near-interface oxygen vacancy in a-Al2O3/a-SiO2 (2.6 angstroms inside the Al2O3 (amorphous) from interface 1) was studied in r2SCAN (remark: one site in one model; a nearby site is lower; a lower state of another sort isn't counted; a lower structure may be missing; the same calculation in HSE06 missed its lab check), where its (+2/+1) charge transition level above the a-Al2O3 VBM equals 1.91 eV.
Within HSE06, As_Ga near the Al2O3/In0.5Ga0.5As(001) heterointerface on the cation-terminated face (9.3 Å into the In0.5Ga0.5As from interface 2, the lower cation-terminated (001) face of In0.5Ga0.5As against Al2O3, at a site bonded to 4 As) (remark: one site in one model; this method missed its lab check) is found to have a (+1/0) charge transition level above the a-Al2O3 VBM of 2.33 eV and an Ec − E(+1/0), amorphous Al2O3 of 3.11 eV.